compound  symmetry  method  remark  result
As₂S₂Te  I4/mmm  r²SCAN  -  density of electronic states g(E) within roughly 0.2 eV on either side of the Fermi level 0.305 states/eV per atom
intermetallic Co₃Ga  Fm-3m  MACE-MPA-0 (machine-learned potential)  -  bulk modulus B 199 GPa
ordered In₀.₇₅Al₀.₂₅Sb₀.₂₅P₀.₅As₀.₂₅  Ima2  HSE  -  theoretical energy gap 0.7 eV
C6H14Cl4CoAs2  P21/c  SCAN+rVV10  doubtful: it includes the strain energy of another functional's geometry  formation energy from the elements -0.3 eV/atom